First-principles data

At the transition-state theory on optB88-vdW//r²SCAN+rVV10 level, the reaction HfCp(NMe2)3 → C11H22HfN3* + H* (by C-H scission; HfCp(NMe2)3 = (cyclopentadienyl)tris(dimethylamido)hafnium) at a full inhibitor layer of ethanol (bound by EtOH → C2H5O* + ½ H2; 6.7 per nm²), less one molecule per cell, on clean (110) facet of W (1.48 nm² surface unit cell, gas-phase pressure of 10 Pa) (remark: not checked against measurements; a product has no bond to the surface, and might desorb; the inhibitors move aside, over an unknown barrier; the reference layer relaxed to a lower form; with estimated vibrations) shows a log10 of the reverse rate constant in s⁻¹ at 250 °C of 1.9.

According to transition-state theory on optB88-vdW//r²SCAN+rVV10, the reaction [C6H13S]* + Hf(NMe2)4 → NMe2* + [C6H13S]Hf(NMe2)3 (Hf(NMe2)4 = tetrakis(dimethylamido)hafnium) at a full inhibitor layer of hexanethiol (bound by HexSH + OH* → C6H13S* + H2O; 4.2 per nm²), less one molecule per cell, on a-HfO2 (6.7 OH/nm²) (1.19 nm² surface unit cell, gas-phase pressure of 10 Pa) (remark: not checked against measurements; from a constrained structure, not a true saddle; in the adsorbed product the ligand only bridges to the surface; one patch of a glass that a learned potential made; the constraint may raise the top; with estimated vibrations) has a log10 of the reverse rate constant in s⁻¹ at 250 °C of 10.1.

At the transition-state theory on optB88-vdW//r²SCAN+rVV10 level, the reaction O-H* + MoOCl4 → O-MoOCl3* + HCl on SiC (4H polytype, (0001) surface, one OH bound to each top Si) (0.98 nm² surface unit cell, gas-phase pressure of 10 Pa) (remark: r2SCAN+rVV10 missed its lab check on sticking probabilities; a higher saddle may lie on the way; on the hexagonally stacked one of this polytype's two terraces) shows a log10 of the reverse rate constant in s⁻¹ at 250 °C of 9.6 and a log10 of the reactive sticking probability at 250 °C of -10.0.

At the transition-state theory on optB88-vdW//r²SCAN+rVV10 level, the reaction MoCl5 → MoCl4* + Cl* at a full inhibitor layer of hexafluoroacetylacetone (enol) (bound by Hhfac → C5HO2F6* + ½ H2; 2.8 per nm²) on clean TiN(100) surface (1.78 nm² surface unit cell, gas-phase pressure of 10 Pa) (remark: not checked against measurements; a product has no bond to the surface, and might desorb; an unconfirmed saddle; other bonds change too; with estimated vibrations) shows a log10 of the reverse rate constant in s⁻¹ at 400 °C of 2.1.

At the transition-state theory on r²SCAN+rVV10 level, the reaction N-H* + Hf(OiPr)4 → N-Hf(OiPr)3* + iPrOH (Hf(OiPr)4 = tetraisopropoxohafnium) at a full inhibitor layer of acetic acid (bound by AcOH + NH2* → C2H3O2* + NH3; 4.3 per nm²), less one molecule per cell, on amorphous Si3N4, surface groups: 4.3 NH2/nm² + 4.3 NH/nm² (1.16 nm² surface unit cell, gas-phase pressure of 10 Pa) (remark: not checked against measurements; its edge-sharing tetrahedra may be unusually reactive; one patch of a glass that a learned potential made; the slab has a lower form; with estimated vibrations) shows a log10 of the reverse rate constant in s⁻¹ at 250 °C of 9.4 and a log10 of the reactive sticking probability at 250 °C of -7.5.

According to transition-state theory on optB88-vdW//r²SCAN+rVV10, the reaction Mo(cht)(CO)3 → C10H7MoO3* + H* (by C-H scission; Mo(cht)(CO)3 = tricarbonyl(cycloheptatriene)molybdenum) on clean (0001) facet of Ru (1.01 nm² surface unit cell, gas-phase pressure of 10 Pa) (remark: r2SCAN+rVV10 missed its lab check on sticking probabilities; other bonds change too) has a log10 of the reverse rate constant in s⁻¹ at 250 °C of 6.7.

According to transition-state theory on optB88-vdW//r²SCAN+rVV10, the reaction O-H* + HfCp(NMe2)3 → O-Hf(C5H5)(NMe2)2* + HNMe2 (HfCp(NMe2)3 = (cyclopentadienyl)tris(dimethylamido)hafnium) at a full inhibitor layer of methanesulfonic acid (bound by MeSO3H + OH* → CH3SO3* + H2O; 3.4 per nm²), less one molecule per cell, on amorphous SiO2 with 4.1 OH per nm² (1.45 nm² cell, gas at 10 Pa) (remark: not checked against measurements; a spectator ligand has slipped on or left its metal; an unconfirmed saddle; one patch of a glass that a learned potential made; the slab has a lower form; with estimated vibrations) has a log10 of the reverse rate constant in s⁻¹ at 250 °C of 10.6.

According to transition-state theory on optB88-vdW//r²SCAN+rVV10, the reaction C6H4N3* + H* → benzotriazole at a full inhibitor layer of benzotriazole (bound by benzotriazole + OH* → C6H4N3* + H2O; 3.6 per nm²) on a-Al2O3 (7.2 OH/nm²) (1.11 nm² surface unit cell) (remark: r2SCAN+rVV10 missed its lab check on layers' densities and losses; one patch of a glass that a learned potential made; other bonds change too; the slab has a lower form) has a log10 of the reverse rate constant in s⁻¹ at 250 °C of 11.5, an Arrhenius activation energy for desorption of the gaseous product at 250 °C of 1.64 eV and a log10 k_des (k_des in s⁻¹) for the gaseous product at 250 °C of 1.8.

According to transition-state theory on rev-vdW-DF2//r²SCAN+rVV10, the reaction HfCl4 → HfCl3* + Cl* at a full inhibitor layer of ethanol (bound by EtOH → C2H5O* + H*; 5.1 per nm²), less one molecule per cell, on bare C54-TiSi2(001) (1.57 nm² cell, gas at 10 Pa) (remark: not checked against measurements; from a constrained structure, not a true saddle; the inhibitors move aside, over an unknown barrier; the slab has a lower form; with estimated vibrations) has a log10 of the reverse rate constant in s⁻¹ at 250 °C of 11.8 and a lg(rf / s⁻¹) per site, reverse reaction excluded, T = 250 °C of 4.1.

According to transition-state theory on rev-vdW-DF2//r²SCAN+rVV10, the reaction Cu(hfac)2 → Cu(hfac)* + hfac* (Cu(hfac)2 = bis(hexafluoroacetylacetonato)copper) on clean (111) facet of Cu (1.48 nm² surface unit cell, gas-phase pressure of 10 Pa) (remark: this method missed its lab check on sticking probabilities; a lower, reacted state exists) has a log10 of the reverse rate constant in s⁻¹ at 250 °C of 9.8.

According to transition-state theory on rev-vdW-DF2//r²SCAN+rVV10, the reaction Hf(NMe2)4 → C8H23HfN4* + H* (by C-H scission; Hf(NMe2)4 = tetrakis(dimethylamido)hafnium) at a full inhibitor layer of acetylacetone (enol) (bound by Hacac → C5H7O2* + ½ H2; 3.3 per nm²) on clean (110) facet of Mo (1.54 nm² surface unit cell, gas-phase pressure of 10 Pa) (remark: not checked against measurements; a product has no bond to the surface, and might desorb; with estimated vibrations) has a log10 of the reverse rate constant in s⁻¹ at 250 °C of 0.9.

At the transition-state theory on optB88-vdW//r²SCAN+rVV10 level, the reaction MoF6 → MoF5* + F* on clean (111) facet of Pt (1.07 nm² surface unit cell, gas-phase pressure of 10 Pa) (remark: r2SCAN+rVV10 missed its lab check on sticking probabilities; a higher saddle may lie on the way; its electronic state is in doubt) shows a log10 of the reverse rate constant in s⁻¹ at 250 °C of 10.9.